With r2SCAN, we obtain for K4BaPu3O12 (Im-3m) a nearest-neighbour Pu–O distance of 1.87 angstrom, a nearest-neighbour Ba–O distance of 2.50 angstrom and a nearest-neighbour K–O distance of 3.09 angstrom.